The reaction Zr* + 4 F* + 2 Hdmae(g) → Zr vacancy + ZrF2(dmae)2(g) + 2 HF(g) (dmae = 2-dimethylaminoethoxide) at a top Zr atom (originally bonded to 6 F; already out on the surface, 6.4 Å from its lattice site) on surface-fluorinated monoclinic ZrO2(-111) (F coverage: 18.0 atoms/nm²) (rebuilt surface, 1.33 nm² simulation cell) was studied in rev-vdW-DF2//r²SCAN+rVV10 (remark: r2SCAN+rVV10 missed its lab check on which materials etch; the surface has many rebuilt forms, and lower ones may exist; the surface is metastable, as it has a lower form), where its overall reaction energy per removed atom equals 1.88 eV. Within r²SCAN+rVV10, the reaction Ca* + 2 F* + Ga(NMe2)3(g) → Ca vacancy + CaF(NMe2)(g) + GaF(NMe2)2(g) at a top Ca atom (originally bonded to 7 F) on CaF2 (111) surface (1.52 nm² supercell) (remark: this method missed its lab check on which materials etch) is found to have an overall reaction energy per removed atom of 7.47 eV. The reaction Ga* + 3 F* + H2O(g) → Ga vacancy + GaF2(OH)(g) + HF(g) at a top Ga atom (originally bonded to 5 F) on GaF3(01-12) at its fivefold site (2.01 nm² cell) was studied in rev-vdW-DF2//r²SCAN+rVV10 (remark: r2SCAN+rVV10 missed its lab check on which materials etch), where its overall reaction energy per removed atom equals 3.88 eV. The reaction Hf* + 4 F* + 2 CH3CN(g) → Hf vacancy + HfF4(CH3CN)2(g) at a top Hf atom (originally bonded to 6 F) on HfF4(100) (1.52 nm² cell) was studied in ωB97M-V//r²SCAN+rVV10 (remark: not checked against measurements), where its overall reaction energy per removed atom equals 2.33 eV.